First-principles data

Crystal  Space group  expt.  Method  Density [g/cm³]  Energy above competing phases [meV/atom]  Cohesive energy [eV/atom]
AgSnSbSe₃  P3m1  -  r2SCAN+rVV10  6.56  37  3.21
GeTe  P2₁3  GeTe (R3m): density = 6.14 g/cm³, cohesive energy = 589 kJ/mol (heats of formation)  r2SCAN+rVV10  6.09  44  3.29